Calculated properties

crystal & symmetry & system & functional & remark & result \\
\hline
amorphous InGaZnO4 with 6.9 OH per nm² & - & band of the Si-H stretch of SiH2 bonded to N and O (the lower in wavenumber of 2 such; one mode per cell) at the reacting site before the step O-SiH2(NHtBu)* + H2O → O-SiH2(OH)* + tBuNH2 (earlier: SiH2(NHtBu)2 binds at O-H and loses NHtBu as tBuNH2), 1.2 nm² cell & r²SCAN+rVV10 & such values missed their lab check in r2SCAN+rVV10; one small patch, and a learned potential made the glass & harmonic vibrational frequency 2155 cm⁻¹; anharmonic frequency (Morse estimate) 2077 cm⁻¹; harmonic frequency with H replaced by D 1548 cm⁻¹ \\
Hf1 O2 & Pca2$_1$ & $\mathrm{C_{O}}$–$\mathrm{Mg_{Hf}}$ pair, charge -1, at a 3-fold site of O, C1 symmetry, local vibrational mode: the only one, mainly a stretch of O-C & PBEsol at r²SCAN's lattice & its lab check passed, but had no case like this & harmonic frequency 1001 cm⁻¹ \\
α-cristobalite SiO2(101) with 4.9 single silanols per nm² & - & band of the Hf-N stretch of NH bonded to Hf and N (mixed with the motion of the slab's own bonds; one mode per cell) at the reacting site after the step O-HfCl3* + Me2NNH2 → O-HfCl2(NHNMe2)* + HCl (earlier: HfCl4 binds at O-H and loses Cl as HCl), 1.6 nm² cell & rev-vdW-DF2 & such values missed their lab check in r2SCAN+rVV10; the product may have lower forms; less sure, as it couples to atoms that were held & harmonic vibrational frequency 639 cm⁻¹ \\
clean Ru(0001) & - & band of the C-H stretch of CH3 bonded to Si (the higher in wavenumber of 2 such; one mode per cell) at the reacting site after the step SiMe3* → SiMe2* + Me* (earlier: SiMe3(NMe2) dissociates at its bond to NMe2), A$_{cell}$ = 1.0 nm² & rev-vdW-DF2 & such values missed their lab check in r2SCAN+rVV10; the product may have lower forms & harmonic vibrational frequency 2931 cm⁻¹ \\
hydroxylated α-Al$_2$O$_3$(1$\bar{1}$02) with terminal and bridging OH densities of 4.1 and 4.1 nm⁻² & - & band of the bend of OH bonded to three Al (the lower in wavenumber of 2 such; 3 modes per cell) at the reacting site before the step O-H* + SiMe3(NMe2) → O-SiMe3* + HNMe2, A$_{cell}$ = 1.2 nm² & rev-vdW-DF2 & such values missed their lab check in r2SCAN+rVV10 & harmonic band position averaged over modes with intensities as weights 1085 cm⁻¹ \\
hydroxylated (111) surface of bixbyite Y$_2$O$_3$ with a bridging OH density of 3.1 nm⁻² & - & band of the symmetric Si-C stretch of CH3 bonded to Si (one mode per cell) at the reacting site after the step O-H* + SiMe3(NMe2) → O-SiMe3* + HNMe2, A$_{cell}$ = 1.9 nm² & rev-vdW-DF2 & such values missed their lab check in r2SCAN+rVV10; the product may have lower forms & harmonic vibrational frequency 588 cm⁻¹ \\
bare W(110) & - & band of the antisymmetric C-H stretch of CH2 bonded to C and Ru (2 modes per cell) at the reacting site after the step Ru(dmbd)(CO)3 → Ru(dmbd)(CO)2* + CO* (dmbd = 2,3-dimethylbutadiene), 1.1 nm² cell & r²SCAN+rVV10 & such values missed their lab check in r2SCAN+rVV10; the product may have lower forms & harmonic band position averaged over modes with intensities as weights 3204 cm⁻¹; anharmonic frequency (Morse estimate) 3078 cm⁻¹; harmonic frequency with H replaced by D 2384 cm⁻¹ \\
β-Si3N4(10-10) with 4.5 NH2 and 4.5 NH per nm² & - & band of the Hf-N stretch of N bonded to two C and Hf (mixed with the rock of CH3 bonded to N; 2 modes per cell) at the reacting site after the step N-H* + Hf(NMe2)4 → N-Hf(NMe2)3* + HNMe2, 1.3 nm² cell & DFT (PBEsol) & such values missed their lab check in r2SCAN+rVV10; the product may have lower forms; less sure, as it couples to atoms that were held & harmonic band position averaged over modes with intensities as weights 509 cm⁻¹ \\
Si(110) with adsorbed H covering the rest of the surface & - & band of the umbrella of GeH3 bonded to Ge (one mode per cell) at the reacting site after the step GeH4(g) → GeH3* + H* (at two bonded surface atoms (bare Ge and bare Ge)), A$_{cell}$ = 1.3 nm² & r²SCAN+rVV10 & the product may have lower forms & harmonic vibrational frequency 780 cm⁻¹; harmonic frequency with H replaced by D 559 cm⁻¹ \\
2H-WS$_2$ & P6$_3$/mmc & $\mathrm{V_{W}}$–$\mathrm{H_{i}}$ pair, 2H polytype, at the measured lattice, charge 0, Cs symmetry, local vibrational mode: the 3rd highest of 3, a bend or wag of H across its bond to S & DFT (PBEsol) & - & harmonic frequency 620 cm⁻¹ \\
tetragonal rutile SnO$_2$ & - & $\mathrm{N_{O}}$–$\mathrm{V_{O}}$ pair, charge +1, Cs but nearly C2v symmetry, local vibrational mode: the only one & RPBE at r²SCAN's lattice & its lab check passed, but had no case like this & harmonic frequency 818 cm⁻¹ \\
zinc-blende InP & F-43m & interstitial P, charge -1, C2 symmetry, local vibrational mode: the 4th highest of 4 found about its light atoms, in a phonon gap & DFT (r2SCAN) & its lab check passed, but had no case like this; may depend on the cell's size and k-points & harmonic frequency 234 cm⁻¹ \\
bixbyite In$_2$O$_3$ & Ia$\bar{3}$ & $\mathrm{S_{O}}$ defect, charge +2, C1 symmetry, local vibrational mode: the only one, mainly a stretch of O-S & RPBE at r²SCAN's lattice & its lab check passed, but had no case like this & harmonic frequency 719 cm⁻¹ \\
clean Al(111) & - & band of the rock of CH3 bonded to N (mixed with the motion of the slab's own bonds; Al-N stretch of N bonded to Al and two C; the 4th highest in wavenumber of 4 such; one mode per cell) at the reacting site after the step SiMe3(NMe2) → SiMe3* + NMe2*, A$_{cell}$ = 1.1 nm² & r²SCAN+rVV10 & such values missed their lab check in r2SCAN+rVV10; the product may have lower forms & harmonic vibrational frequency 382 cm⁻¹; harmonic frequency with H replaced by D 329 cm⁻¹ \\
hexagonal GaN & - & $\mathrm{Cd_{Ga}}$–$\mathrm{Si_{Ga}}$ pair, charge 0, C1 symmetry, local vibrational mode: the highest of 10 found about its light atoms, mainly a stretch of N-Si & PBEsol at r²SCAN's lattice & the defect has a further local mode, which wasn't calculated & harmonic frequency 837 cm⁻¹ \\